Calculated properties

[LAK on r2SCAN geometries] amorphous phase of In-Ga-Zn-O with 1:3:2 cation stoichiometry, O atom (bonded to 2 Ga and 2 Zn; 3.81 Å from the defect) at an O vacancy (charge 0; the missing O was bonded to 2 In, 1 Ga and 1 Zn; nearest metals In at 1.8 Å, In at 1.9 Å, Ga at 2.2 Å, Zn at 2.5 Å and Ga at 3.6 Å) (remark: such values missed their lab check; a learned potential made the glass): ¹⁷O quadrupole coupling C_Q (eQV_zz/h) = -2.68 MHz
[HSE06 on r2SCAN geometries] amorphous phase of InGaZnO4 (270 K/ps quench), O atom (bonded to 3 In and 1 Zn at 2.10 to 2.27 Å), sample 1, generated by quenching, no defect introduced (remark: such values missed their lab check; a learned potential made the glass): ¹⁷O quadrupole coupling C_Q (eQV_zz/h) = -3.46 MHz
[DFT (r2SCAN)] amorphous phase of In-Ga-Zn-O with 10:1:1 cation stoichiometry, O atom (bonded to 3 In and 1 Zn; 3.01 Å from the defect) at an O vacancy (charge 0; the missing O was bonded to 3 In; nearest metals In at 1.5 Å, In at 1.9 Å, In at 2.6 Å, In at 3.0 Å and In at 3.5 Å) (remark: such values missed their lab check; a learned potential made the glass): ¹⁷O quadrupole coupling C_Q (eQV_zz/h) = -1.84 MHz, η_Q = 0.68
[HSE06 on r2SCAN geometries] amorphous phase of In-Ga-Zn-O with 2:1:3 cation stoichiometry, O atom (bonded to 2 In and 2 Zn; 3.81 Å from the defect) at interstitial H (charge +1; as a hydroxyl; nearest metals Zn at 2.3 Å, Zn at 2.3 Å, Zn at 2.7 Å, Zn at 2.7 Å and Ga at 2.8 Å) (remark: such values missed their lab check; a learned potential made the glass): ¹⁷O quadrupole coupling C_Q (eQV_zz/h) = -1.46 MHz
[DFT (r2SCAN)] amorphous gallium-zinc oxide (2:1 Ga:Zn), O atom (bonded to 2 Ga and 1 Zn; 2.76 Å from the defect) at an O vacancy (charge +2; the missing O was bonded to 2 Ga and 1 Zn; nearest metals Zn at 2.6 Å, Ga at 2.9 Å, Ga at 3.0 Å, Ga at 3.1 Å and Ga at 3.2 Å) (remark: such values missed their lab check; a learned potential made the glass): ¹⁷O quadrupole coupling C_Q (eQV_zz/h) = -6.42 MHz, η_Q = 0.65
[DFT (r2SCAN)] amorphous In-Ga-Zn oxide (In:Ga:Zn = 4:2:3), O atom (bonded to 2 In, 1 Ga and 1 Zn; 3.20 Å from the defect) at interstitial H (charge -1; as a hydroxyl; nearest metals Zn at 2.3 Å, Zn at 2.5 Å, Zn at 2.7 Å, In at 2.7 Å and In at 2.8 Å) (remark: such values missed their lab check; a learned potential made the glass; it may ionize in a larger cell; metals trap two of the electrons, and in HSE06 such forms are almost never as stable as charge +1): ¹⁷O quadrupole coupling C_Q (eQV_zz/h) = 2.72 MHz, η_Q = 0.74
[DFT (r2SCAN)] amorphous phase of In-Ga-Zn-O with 1:3:6 cation stoichiometry, O atom (bonded to 2 Ga and 2 Zn; 2.80 Å from the defect) at an O vacancy holding one H (charge +1; as H on metal; the missing O was bonded to 2 Ga and 1 Zn; nearest metals Ga at 1.8 Å, Zn at 2.3 Å, Ga at 2.3 Å, Zn at 3.1 Å and Ga at 3.1 Å) (remark: such values missed their lab check; a learned potential made the glass): ¹⁷O quadrupole coupling C_Q (eQV_zz/h) = -2.12 MHz, η_Q = 0.51
[DFT (r2SCAN)] amorphous indium-zinc oxide (1:3 In:Zn), O atom (bonded to 2 In and 2 Zn; 3.03 Å from the defect) at an O vacancy holding two H (charge +2; as one H on metal and a hydroxyl; the missing O was bonded to 1 In and 3 Zn; nearest metals Zn at 1.9 Å, Zn at 1.9 Å, In at 2.4 Å, Zn at 2.5 Å and Zn at 3.0 Å) (remark: such values missed their lab check; a learned potential made the glass): ¹⁷O quadrupole coupling C_Q (eQV_zz/h) = -1.73 MHz, η_Q = 0.61